Calculated properties

| Formula | Symmetry | Case | Functional | Remark | Average magnitude of the atomic magnetic moments [μ_B] | Maximum absolute atomic magnetic moment [μ_B] |
|---|---|---|---|---|---|---|
| orthorhombic TiSi | Pnma, orthorhombic | random distribution of silicon vacancies, 3.1 per 100 lattice sites, or 6% of the Si sites, begun with parallel moments | LDA on PBEsol geometries | relaxed without spin | 0.00 | 0.00 |
| tetragonal FeSi₂ | P4/mmm, tetragonal | anti-site disordering, long-range order parameter 0.74, where 1 is ordered and 0 random, begun with parallel moments | LDA on PBEsol geometries | not fully relaxed | 0.03 | 1.40 |